DFT results

crystal  space group  case  method  remark  formation energy with Fermi level in mid gap [eV]
Mg2CdS3  Fdd2, #43  Ni-on-Mg substitution, 8a position (0, 0, 0), optimal growth conditions for forming this defect  r2SCAN with HSE06 band edges  further charges may be stable  0.56
CdZn3Se4  P-4m2  Se vacancy, site 2g at 0 0.5 0.14, in the growth that favours it most  r2SCAN+rVV10 with HSE06 band edges  further charges may be stable  1.42
Al2Si2O7  C2/c, #15  Al-site vacancy, growth conditions giving the lowest defect formation energy  r2SCAN with HSE06 band edges  -  3.58
SrIn2S4  Fddd, #70  S interstitial, growth conditions giving the lowest defect formation energy  r2SCAN+rVV10 with HSE06 band edges  -  0.81
Li4SeO5  C2/c, #15  Li interstitial, growth conditions giving the lowest defect formation energy  r2SCAN with HSE06 band edges  further charges may be stable  1.04
ordered Mg0.5Cd0.5SiP2  I-4, #82  In-on-Cd substitution, growth conditions giving the lowest defect formation energy  r2SCAN with HSE06 band edges  -  -0.12
Cu2ZnGeSe2S2  Pmn2_1, #31  F-on-Se substitution, growth conditions giving the lowest defect formation energy  r2SCAN with HSE06 band edges  -  1.49
RuSi4P4  P1  P vacancy, site 1a at 0.16 0.02 0.32, in the growth that favours it most  r2SCAN with HSE06 band edges  -  2.76
BaP4Te2  Pnma, #62  Se-on-P substitution, 4c site at fractional coordinates (0.1, 0.25, 0.67), growth optimized for forming this defect  r2SCAN+rVV10 with HSE06 band edges  further charges may be stable  1.25
Cu2BeSiS4  I-42m, #121  Si-site vacancy, growth conditions giving the lowest defect formation energy  r2SCAN with HSE06 band edges  further charges may be stable  3.16
Sr2CrN3  P-1, #2  H interstitial defect, growth conditions giving the lowest defect formation energy  r2SCAN with HSE06 band edges  -  1.10
hexagonal Ga2S3  -  Ga on the S site, 6a position (0.0, 0.35, 0.87), optimal growth conditions for forming this defect  r2SCAN with HSE06 band edges  further charges may be stable  2.58
Cu2MgSnTe4  I-4, #82  H interstitial defect, growth conditions giving the lowest defect formation energy  r2SCAN+rVV10 with HSE06 band edges  -  1.68
BaMg2Sb2  P-3m1, #164  Al-on-Mg substitution, growth conditions giving the lowest defect formation energy  r2SCAN+rVV10 with HSE06 band edges  -  0.17
orthorhombic BaSi2  Pnma  interstitial H, in the growth that favours it most  r2SCAN with HSE06 band edges  further charges may be stable  1.16
edgarbaileyite (Hg6Si2O7)  -  H interstitial defect, equilibrated with the crystal's decomposition phases  r2SCAN with HSE06 band edges  further charges may be stable  0.69